rhombohedral intermetallic Ba$_{2}$Pt$_{2}$Al (10$\bar{1}$0) surface [No. 166], film thickness 5.0 Å by SCAN+rVV10 (remark: doubtful: the cells may differ in a second way, such as a distortion that only some of them made, so their differences needn't come from the stated change) -> E$_{vac}$ − E$_{F}$ 2.68 eV
W3MoCrN5 [P3m1] by GGA-PBEsol -> lattice parameter a 2.821 Å, cell length c 13.98 Å
tetragonal Sc$_{6}$AlN$_{7}$ (scandium aluminum nitride) [No. 139] by r²SCAN -> lattice parameter a 3.155 Å, cell length c 30.97 Å
hexagonal magnesium boron nitride (Mg$_{3}$BN$_{3}$) [No. 176], (0001) surface, film thickness 6.7 Å by r2SCAN+D4 -> ionisation energy 5.03 eV
tetragonal HfRuPtSi$_{2}$ (hafnium ruthenium platinum silicide) [No. 119], (100) surface, film thickness 3.9 Å by HSE06 (remark: doubtful: it includes the strain energy of another functional's geometry) -> surface energy γ 1.98 J/m^2
Ge5S2Se2Te [R3m] by r2SCAN+SOC (remark: doubtful: the gap is so narrow that the bands may be inverted) -> m$_{h}$* (harmonic average over directions) 0.312 m0
monoclinic Hf$_{2}$TeS$_{3}$Cl$_{4}$ [No. 8] by r2SCAN+D3(BJ) -> computed band gap 1.66 eV
monoclinic intermetallic MnAu$_{2}$Ag$_{6}$ (001) surface [No. 12], film thickness 12.1 Å by EV93 (remark: doubtful) -> spin polarization near E$_{F}$ -15.58 %
trigonal TiNbCAs [No. 164] by HSE06 (remark: doubtful: it includes the strain energy of another functional's geometry) -> formation energy per atom -0.96 eV per atom
tetragonal intermetallic Nb$_{5}$Pd$_{2}$ [No. 139] by r2SCAN+SOC (remark: doubtful: it includes the strain energy of another functional's geometry) -> formation energy per atom -0.20 eV per atom
tetragonal ordered In$_{0.75}$Ga$_{0.25}$Sb [No. 115], neutral In vacancy (site 1 of 2), relative to the pure elements, supercell of 32 atoms by r²SCAN (remark: doubtful) -> E$_{f}$ 2.38 eV
tetragonal intermetallic MoCo$_{2}$Al [No. 123] by HISS -> computed band gap 0.00 eV
AgTlSn2Cl6 [P1], neutral Ag-on-Sn antisite (6-fold site), 30-atom cell, from the pure elements by HSE06 (remark: doubtful: it includes the strain energy of another functional's geometry) -> E$_{f}$ 1.88 eV
monoclinic AgInSe$_{2}$O$_{8}$ [No. 12] by r²SCAN -> lattice parameter a 8.427 Å, cell length b 5.625 Å, cell length c 7.392 Å, theoretical density 4.821 g/cm³, mean distance to the closest neighbouring atom 1.751 Å, β angle of the conventional unit cell 90.82 deg
monoclinic intermetallic CoNi$_{2}$Cu$_{5}$ [No. 6], neutral Ni antisite on the Co site, cell size N$_{atoms}$ = 32 by r²SCAN -> average outward relaxation of the first-neighbor shell around the defect -0.002 Å, greatest distance moved by any host atom 0.025 Å
intermetallic TiV$_{2}$Mo, (110) slab, thickness ≈ 9 Å, Ta substituted for the outermost Ti by rev-vdW-DF2 -> E$_{vac}$ − E$_{F}$ 4.98 eV